Formula; System; Theory; Electron affinity [eV]
Hf2S5Se3Zr2; 2D slab; DFT (PBE); 5.22